Calculated properties

Task: estimate the r2SCAN+rVV10 result for PtP2O6F2 in P-3 (at 300 K).
Answer: median MFP of heat-carrying phonons 61 nm, median vg (heat carriers) 3.1 km s⁻¹ and median relaxation time τ of the heat carriers 18 ps

Task: estimate the DFT-r2SCAN result for tetragonal AgGaGeS4 in #82 (calculated at 300 K).
Answer: phonon thermal conductivity 2.7 W/mK, isotopically pure κph 2.7 W/mK, lattice thermal conductivity including grain-boundary scattering (100 nm grains) 1.6 W/mK, thermal diffusivity α (lattice only) 1.6 mm²/s, isochoric heat capacity per unit volume 1.63 MJ/(m³ K) and heat-capacity-weighted anharmonic linewidth (% of frequency) 2.0
Measurements on AgGaGeS4 (Fdd2) find a thermal conductivity of 0.399 W/(m K) (single crystal, 298 K).